First-principles data

compound  space group  case  theory  remark  result
Pd2Al  P6_3/mmc, No. 194  -  PET-MAD-S 1.6 (machine-learned potential)  -  incompressibility 159 GPa
ScSb3Se4Te2  Cm  -  PET-OMat-S+D3(BJ) (machine-learned potential)  -  enthalpy of formation -0.53 eV/atom
Pt3Pd2Cu  P-3m1, No. 164  P = 6 GPa  DFT (PBEsol)  -  density of states N(E) averaged over approximately E_F ± 0.2 eV 1.472 states/eV per atom
Mg5Ni6Al  Immm, No. 71  -  AM05  -  theoretical E_g 0.00 eV
Hg2SnGeP4  I-4  -  MACE-MPA-0 (machine-learned potential)  -  volume 24.4 Å^3/atom
InMn2Rh3  P4/mmm, No. 123  -  DFT-LDA  -  density of states N(E) averaged over approximately E_F ± 0.2 eV 0.682 states/eV per atom; spin polarisation in the vicinity of the Fermi level 70.61 %; highest spin magnetic moment among all atomic sites 3.356 μB
trigonal selenium  P3_121, No. 152  -  SCAN+rVV10  doubtful: it relaxed to a cell whose proportions differ from the given one's by over 8%  electron effective mass 0.21 mₑ
FeRh6Pd  Pmm2, No. 25  -  HISS  not the ground state  net magnetic moment μ 1.47 Bohr magnetons per atom
CoNi2Sb8  P-1, No. 2  -  SevenNet-0 (machine-learned potential)  -  enthalpy of formation -0.15 eV/atom
TaTiCo4Al2  P4/mmm  -  SevenNet-l3i5 (machine-learned potential)  -  enthalpy of formation -0.58 eV/atom
Ni3GeSi2  Pmm2, No. 25  under +4.5% shear between [001] and [100]  DFT-LDA  -  density of states N(E) averaged over approximately E_F ± 0.4 eV 0.303 states/eV per atom; elastic strain energy 8.310 meV/atom; shearing stress 5.077 GPa
Ag2ZnSiSSe3  Cm, No. 8  -  MACE-MPA-0 (machine-learned potential)  -  enthalpy of formation -0.40 eV/atom
Y2SeO6  I-42m, No. 121  with the lattice vectors of Y2SO6  HSE06 hybrid DFT  -  electron effective mass 0.63 mₑ
ScBiFe2O6  R3, No. 146  collinear AFM, moments changing sign from one (0001) plane to the next  HISS  -  theoretical E_g 3.66 eV
Mn6CoPtNi4  Amm2  -  PET-OMat-S (machine-learned potential)  without LO-TO splitting  top zone-centre optical mode 273 cm^-1
Ti3Pt2NiSi3  P3m1, No. 156  -  HSE06 hybrid DFT  -  theoretical direct band gap 1.835 eV
Zn4Hg3Se3Te4  R3m, No. 160  -1% (0001) biaxial strain  SevenNet-0 (machine-learned potential)  -  elastic strain energy 1.141 meV/atom; mean biaxial stress (tension positive) -0.618 GPa
La3Pd2Ge4  C2/m  -1% uniaxial strain along [010]  DFT (PBEsol)  -  density of states N(E) averaged over approximately E_F ± 0.2 eV 0.547 states/eV per atom; elastic strain energy 0.717 meV/atom; uniaxial stress σ (positive in tension) -0.942 GPa
C2H8BrN  C2/m  -  rVV10  -  electron effective mass 0.93 mₑ
V2FeNi3  P4/mmm, No. 123  with the lattice vectors of Mn2FeNi3  HSE06 hybrid DFT  -  theoretical E_g 0.00 eV
NaAu3ZrTe4  P-42m  -  r2SCAN meta-GGA  -  directional harmonic mean hole mass ⟨1/m_h*⟩⁻¹ 0.555 mₑ
TeAsI  P21/m  +2.4% biaxial strain in the (100) plane  r2SCAN+D3(BJ)  -  theoretical direct band gap 0.991 eV
InGa2TeSe2  -  two-dimensional (2D) nanosheet  HSE06@PBE  doubtful  valence band maximum below the vacuum level 5.63 eV
Sc6Al2O  Fm-3m, No. 225  -  DFT (PBEsol)  without LO-TO splitting  top zone-centre optical mode 458 cm^-1